PBEsol predicts that a tin-on-gallium substitution (Sn<sub>Ga</sub>) (next to 8 Ga and 4 Hf) in monoclinic Mg<sub>2</sub>HfGa<sub>5</sub> (space group #12) (1 in 20) has a density of electronic states g(E) within roughly 0.4 eV on either side of the Fermi level of 0.389 states/eV per atom.